Calculated properties

AlHCp adsorbed on Al/Sc-terminated Al3Sc(111) | rev-vdW-DF2 | nearest surface Sc distance from adsorbate Al 2.71 Å | minimum Al-Al bond length between adsorbate and surface 2.84 Å | nearest surface Sc distance from adsorbate H 1.98 Å | largest Al-C bond length inside the adsorbate 2.29 Å | max. C-C bond length (adsorbate) 1.43 Å | d_Al–H of the adsorbed species 1.71 Å